Calculated properties

formula; system; functional; remark; result
gas-phase ligand exchange Rh(MeCp)(chd) + Al(CH3)3 → Rh(CH3)(chd) + Al(MeCp)(CH3)2; chd: 1,3-cyclohexadiene; ωB97M-V//ωB97X-D3(BJ); not checked against measurements; "enthalpy of reaction at 298 K 184.6 kJ mol⁻¹; Gibbs free energy of reaction at 100 °C and 1 bar 176.4 kJ mol⁻¹; Gibbs free energy of reaction at 200 °C and 1 bar 173.9 kJ mol⁻¹; Gibbs free energy of reaction at 300 °C and 1 bar 171.2 kJ mol⁻¹; Gibbs free energy of reaction at 400 °C and 1 bar 168.6 kJ mol⁻¹"
the gas-phase ligand exchange BBr(CH2CH3)2 + Zn(C2H5)2 → B(CH2CH3)3 + Zn(C2H5)Br; -; PW6B95-D3(BJ)//ωB97X-D3(BJ); not checked against measurements; enthalpy of reaction at 298 K -97.3 kJ mol⁻¹
gas-phase ligand-exchange reaction RuCl4 + SiH2Cl2 → RuHCl3 + SiHCl3; -; CCSD(T)//ωB97X-D3(BJ); "not checked against measurements; a ground state's spin is unsure"; enthalpy of reaction at 298 K -84.0 kJ mol⁻¹
gas-phase ligand-exchange reaction InH2F + SiH4 → InH3 + SiH3F; -; ωB97M-V//ωB97X-D3(BJ); not checked against measurements; "enthalpy of reaction at 298 K -48.0 kJ mol⁻¹; Gibbs free energy of reaction at 100 °C and 1 bar -47.2 kJ mol⁻¹; Gibbs free energy of reaction at 200 °C and 1 bar -47.0 kJ mol⁻¹; Gibbs free energy of reaction at 300 °C and 1 bar -46.7 kJ mol⁻¹; Gibbs free energy of reaction at 400 °C and 1 bar -46.4 kJ mol⁻¹"
gas-phase CH3CH2I oxidative addition to Rh(Me-amd)(CO)2 (product Rh(Me-amd)(C2H5)I(CO)2); Me-amd: N,N'-dimethylacetamidinate; PW6B95-D3(BJ)//ωB97X-D3(BJ); "the same calculation in ωB97M-V missed its lab check on transition metals' reaction enthalpies; a species has a lower, rearranged form; the path may end in a higher isomer of the product"; enthalpy of reaction at 298 K -45.8 kJ mol⁻¹
gas-phase oxygen transfer Rh(Me-amd)(CO)2 + N2O → RhO(Me-amd)(CO)2 + N2; Me-amd: N,N'-dimethylacetamidinate; PW6B95-D3(BJ)//ωB97X-D3(BJ); "the same calculation in ωB97M-V missed its lab check on transition metals' reaction enthalpies; a species has a lower, rearranged form"; enthalpy of reaction at 298 K 66.1 kJ mol⁻¹
the gas-phase oxidative addition IrCl3 + HI → IrHCl3I; -; r2SCAN-D4//ωB97X-D3(BJ); "the same calculation in ωB97M-V missed its lab check on transition metals' reaction enthalpies; strong spin-orbit coupling is left out"; enthalpy of reaction at 298 K -78.0 kJ mol⁻¹
gas-phase ligand metathesis Ti(N(CH3)2)4 + SiH2Cl2 → TiH(N(CH3)2)3 + SiHCl2N(CH3)2; -; ωB97M-V//ωB97X-D3(BJ); not checked against measurements; "enthalpy of reaction at 298 K 12.6 kJ mol⁻¹; Gibbs free energy of reaction at 100 °C and 1 bar 8.7 kJ mol⁻¹; Gibbs free energy of reaction at 200 °C and 1 bar 7.0 kJ mol⁻¹; Gibbs free energy of reaction at 300 °C and 1 bar 5.2 kJ mol⁻¹; Gibbs free energy of reaction at 400 °C and 1 bar 3.3 kJ mol⁻¹"
vapor-phase conversion of RhH(CO)3 into RhH2(GeH3)(CO)3 via GeH4 oxidative addition; -; ωB97M-V//ωB97X-D3(BJ); this method missed its lab check on transition metals' reaction enthalpies; "enthalpy of reaction at 298 K -62.8 kJ mol⁻¹; Gibbs free energy of reaction at 100 °C and 1 bar -7.7 kJ mol⁻¹; Gibbs free energy of reaction at 200 °C and 1 bar 7.6 kJ mol⁻¹; Gibbs free energy of reaction at 300 °C and 1 bar 22.9 kJ mol⁻¹; Gibbs free energy of reaction at 400 °C and 1 bar 38.1 kJ mol⁻¹"
gas-phase ligand-exchange reaction HfH2I2 + AlH3 → HfH3I + AlH2I; -; CCSD(T)//ωB97X-D3(BJ); not checked against measurements; enthalpy of reaction at 298 K 57.4 kJ mol⁻¹
gas-phase insertion reaction of GeH2 with GeCl4 giving GeH2ClGeCl3; -; CCSD(T)//ωB97X-D3(BJ); -; enthalpy of reaction at 298 K -200.3 kJ mol⁻¹
gas-phase reaction MoH2Cp2 + Si(OCH3)(OSiH3)3 → MoH(OSi(OSiH3)3)Cp2 + CH4; "second reactant: a molecular model of a methoxy group; surface modeled: silica"; ωB97M-V//ωB97X-D3(BJ); not checked against measurements; "enthalpy of reaction at 298 K -123.2 kJ mol⁻¹; Gibbs free energy of reaction at 100 °C and 1 bar -94.5 kJ mol⁻¹; Gibbs free energy of reaction at 200 °C and 1 bar -87.4 kJ mol⁻¹; Gibbs free energy of reaction at 300 °C and 1 bar -80.5 kJ mol⁻¹; Gibbs free energy of reaction at 400 °C and 1 bar -73.7 kJ mol⁻¹"
gas-phase ligand-exchange reaction GaF3 + Ga(CH3)3 → Ga(CH3)F2 + Ga(CH3)2F; -; ωB97M-V//ωB97X-D3(BJ); not checked against measurements; "enthalpy of reaction at 298 K -74.3 kJ mol⁻¹; Gibbs free energy of reaction at 100 °C and 1 bar -81.9 kJ mol⁻¹; Gibbs free energy of reaction at 200 °C and 1 bar -83.9 kJ mol⁻¹; Gibbs free energy of reaction at 300 °C and 1 bar -85.8 kJ mol⁻¹; Gibbs free energy of reaction at 400 °C and 1 bar -87.7 kJ mol⁻¹"
gas-phase formation of W(CH3)5Br and CH4 from W(CH3)6 and HBr by protonolysis; -; PW6B95-D3(BJ)//ωB97X-D3(BJ); the same calculation in ωB97M-V missed its lab check on transition metals' reaction enthalpies; enthalpy of reaction at 298 K -162.0 kJ mol⁻¹
gas-phase ligand-exchange reaction IrCl3 + SiH2I2 → IrCl2I + SiH2ClI; -; ωB97M-V//ωB97X-D3(BJ); "not checked against measurements; strong spin-orbit coupling is left out"; "enthalpy of reaction at 298 K -67.4 kJ mol⁻¹; Gibbs free energy of reaction at 100 °C and 1 bar -68.7 kJ mol⁻¹; Gibbs free energy of reaction at 200 °C and 1 bar -69.1 kJ mol⁻¹; Gibbs free energy of reaction at 300 °C and 1 bar -69.5 kJ mol⁻¹; Gibbs free energy of reaction at 400 °C and 1 bar -69.9 kJ mol⁻¹"
the gas-phase ligand exchange NiHCl + BH3 → NiH2 + BH2Cl; -; PBE0-D3(BJ)//ωB97X-D3(BJ); "not checked against measurements; a ground state's spin is unsure"; enthalpy of reaction at 298 K 47.4 kJ mol⁻¹
gas-phase formation of SiH2(OH)2 and HI from SiH2IOH and H2O by protonolysis; -; PW6B95-D3(BJ)//ωB97X-D3(BJ); -; enthalpy of reaction at 298 K -23.6 kJ mol⁻¹
the gas-phase protolysis Hf(N(CH3)2)3Cp + CH3OH → Hf(N(CH3)2)2(CH3O)Cp + HN(CH3)2; -; ωB97M-V//ωB97X-D3(BJ); this method missed its lab check on transition metals' reaction enthalpies; "enthalpy of reaction at 298 K -71.3 kJ mol⁻¹; Gibbs free energy of reaction at 100 °C and 1 bar -76.7 kJ mol⁻¹; Gibbs free energy of reaction at 200 °C and 1 bar -77.6 kJ mol⁻¹; Gibbs free energy of reaction at 300 °C and 1 bar -78.3 kJ mol⁻¹; Gibbs free energy of reaction at 400 °C and 1 bar -78.8 kJ mol⁻¹"
the gas-phase ligand exchange PtH2(MeCp)(CH3) + SiH4 → PtH3(MeCp) + SiH3CH3; -; PBE0-D3(BJ)//ωB97X-D3(BJ); not checked against measurements; enthalpy of reaction at 298 K -64.8 kJ mol⁻¹
the gas-phase protolysis Rh(NH2)Cl2 + NH3 → Rh(NH2)2Cl + HCl; -; PBE0-D3(BJ)//ωB97X-D3(BJ); the same calculation in ωB97M-V missed its lab check on transition metals' reaction enthalpies; enthalpy of reaction at 298 K 34.3 kJ mol⁻¹
the gas-phase oxidative addition Pt(CH3)2(cod) + HF → PtH(CH3)2(cod)F; cod: 1,5-cyclooctadiene; r2SCAN-D4//ωB97X-D3(BJ); "the same calculation in ωB97M-V missed its lab check on transition metals' reaction enthalpies; the path may end in a higher isomer of the product"; enthalpy of reaction at 298 K 31.2 kJ mol⁻¹
gas-phase addition Mo((CH3)3CN)2Cl2 + HI → Mo((CH3)3CNH)((CH3)3CN)Cl2I; -; ωB97M-V//ωB97X-D3(BJ); not checked against measurements; "enthalpy of reaction at 298 K -77.5 kJ mol⁻¹; Gibbs free energy of reaction at 100 °C and 1 bar -19.2 kJ mol⁻¹; Gibbs free energy of reaction at 200 °C and 1 bar -3.4 kJ mol⁻¹; Gibbs free energy of reaction at 300 °C and 1 bar 12.3 kJ mol⁻¹; Gibbs free energy of reaction at 400 °C and 1 bar 27.9 kJ mol⁻¹"
gas-phase ligand-exchange reaction SiHCl3 + In(CH3)3 → SiHCl2CH3 + In(CH3)2Cl; -; CCSD(T)//ωB97X-D3(BJ); not checked against measurements; enthalpy of reaction at 298 K -80.9 kJ mol⁻¹
gas-phase oxygen transfer Ir(Me-amd)(CO) + N2O → IrO(Me-amd)(CO) + N2; Me-amd: N,N'-dimethylacetamidinate; ωB97M-V//ωB97X-D3(BJ); "this method missed its lab check on transition metals' reaction enthalpies; strong spin-orbit coupling is left out"; "enthalpy of reaction at 298 K -229.8 kJ mol⁻¹; Gibbs free energy of reaction at 100 °C and 1 bar -230.7 kJ mol⁻¹; Gibbs free energy of reaction at 200 °C and 1 bar -230.9 kJ mol⁻¹; Gibbs free energy of reaction at 300 °C and 1 bar -231.2 kJ mol⁻¹; Gibbs free energy of reaction at 400 °C and 1 bar -231.6 kJ mol⁻¹"